* Rh (Fm-3m, No. 225), (111) cleavage through a layer of substitutional Si on Rh sites, 4.0 Si per nm² or 1 per 4 primitive cells of the plane, neutral cell, cut between atomic planes 2.19 Å apart, with Si on the relaxed surface after cleaving: r²SCAN E_vac − EF (of the face with Si) 5.0 eV
* aqueous Si–Ge scission in a Si(GeH3)(OH)2-GeH3 cluster used to model SiGe (H2O as the attacking species, F⁻ as the assisting anion), 3 further explicit waters, etchant at 1 mol/L, direct path with no adduct: ωB97M-V/SMD//B3LYP-D4 (remark: this method missed its lab check) electronic energy ΔE of the prereaction complex referenced to the free reactants -58.1 kJ/mol, electronic energy of the first transition state relative to the separated reactants (Si-O forms, Si-Ge breaks and H transfer) 0.1 kJ/mol, ΔE_elec of the intermediate (bond ruptured, new substituent on the central atom) relative to infinitely separated reactants -37.5 kJ/mol, electronic energy of the second transition state (hydrogen transfer) with respect to the isolated reactants -29.9 kJ/mol, electronic energy of the post-reaction complex with respect to the separated reactants -142.7 kJ/mol
* hydroxylated monoclinic ZrO2(-111), with 4.5 bridging OH per nm², reaction RuCpEt(CO)2 → Ru(C5H5)Et(CO)* + CO (RuCpEt(CO)2 = dicarbonyl(cyclopentadienyl)(ethyl)ruthenium), 1.33 nm² cell, gas at 10 Pa: transition-state theory on ωB97M-V//r2SCAN+rVV10 (remark: r2SCAN+rVV10 missed its lab check on sticking probabilities; with estimated vibrations) decadic logarithm of the rate coefficient in s⁻¹ for reaction out of the adsorbed state at 250 °C -3.4
* the gas-phase dissociative electron attachment e⁻ + LaCl3(NCMe) → LaCl3⁻ + MeCN, NCMe: acetonitrile: PBE0-D3(BJ)//ωB97X-D3(BJ) (remark: not checked against measurements) thermochemical threshold at 0 K -0.32 eV
* gas-phase reaction AlBrI2 → AlBrI + I: a collision-limit estimate on PBE0-D3(BJ) with Lindemann falloff (remark: not checked against measurements) upper-limit log10 k (k in s⁻¹) at 300 °C with 100 Pa of N2 as bath gas -15.5
* a-InGaZnO (In:Ga:Zn = 4:1:1), O atom (neighbours Ga at 1.84 Å (which has 4 O), In at 2.08 Å (5 O), In at 2.14 Å (5 O), Zn at 2.32 Å (5 O); 2.85 Å from the defect) at an O vacancy holding two H (charge 0; as two H on metals; the missing O was bonded to 2 In, 1 Ga and 1 Zn; nearest metals Ga at 2.0 Å, In at 2.4 Å, Zn at 2.4 Å, In at 2.5 Å and In at 3.2 Å): LAK on r2SCAN geometries (remark: such values missed their lab check; a learned potential made the glass) ¹⁷O quadrupole coupling constant (C_Q) -3.34 MHz, EFG asymmetry parameter η 0.49
* amorphous SiO2 slab with 4.1 Si-bound CH3 groups per nm² of surface, etch step (*O)3Si(CH3) + HF(g) + NH3(g) → (*O)2SiF(CH3) + *OH + NH3(g) (HF breaking the Si-O back bond, with NH3 as the proton's relay), at the Si that starts bonded to O at 1.62, O at 1.64, O at 1.67 and C at 1.85 Å, whose 1.62 Å bond breaks, 1.45 nm² cell: HSE06-D3(BJ)//r2SCAN+rVV10 (remark: not checked against measurements; may include the release of crowding strain; one patch of a glass that a learned potential made; one site of one small amorphous model) energy of reaction for infinitely separated reactants and products -0.07 eV, reaction energy from separated reactants to adsorbed products -0.59 eV
* gaseous SiMe2(NMe2), name: (dimethylamido)dimethylsilicon: r2SCAN-D4//ωB97X-D3(BJ) (remark: not checked against measurements) ionization energy without geometry relaxation 6.41 eV, AIE 5.52 eV, EA_v 0.05 eV, EA_ad 0.66 eV, VDE (anion) 1.43 eV